DFT results

When orthorhombic Li₅AsS₄Br₂ (Amm2, orthorhombic) is calculated with r2SCAN, the As 4s PDOS per atom integrated over occupied states is 1.4, the As 4s-band center vs. VBM (occupied states) is -12.47 eV, the As 4p PDOS per atom integrated over occupied states is 2.7, the S 3p PDOS per atom integrated over occupied states is 4.8, the S 3p-band center vs. VBM (occupied states) is -1.64 eV and the Br 4p PDOS per atom integrated over occupied states is 5.7. When rhombohedral Mg₆PtAg (R-3m, rhombohedral) is calculated with r2SCAN, the Pt 5d PDOS per atom integrated over occupied states is 9.5, the Pt 5d-band center vs. EF (occupied states) is -3.30 eV, the Ag 4d PDOS per atom integrated over occupied states is 9.9 and the Ag 4d-band center vs. EF (occupied states) is -5.41 eV. We ran r2SCAN on Ba3Pb(SO4)4 (Pm) and found that its Ba 5p PDOS per atom integrated over occupied states is 6.0, its Ba 5p-band center vs. VBM (occupied states) is -9.94 eV, its Pb 6s PDOS per atom integrated over occupied states is 2.0, its Pb 6s-band center vs. VBM (occupied states) is -4.86 eV, its Pb 6p PDOS per atom integrated over occupied states is 0.7 and its Pb 6p-band center vs. VBM (occupied states) is -3.88 eV. We ran r2SCAN on tetragonal HfMn₂Al₅ (I4/mmm, tetragonal) and found that its Hf 5d PDOS per atom integrated over occupied states is 3.6, its Hf 5d-band center vs. EF (occupied states) is -2.54 eV, its Mn 3d PDOS per atom integrated over occupied states is 5.9, its Mn 3d-band center vs. EF (occupied states) is -2.43 eV, its Al 3p PDOS per atom integrated over occupied states is 2.3 and its Al 3p-band center vs. EF (occupied states) is -3.84 eV.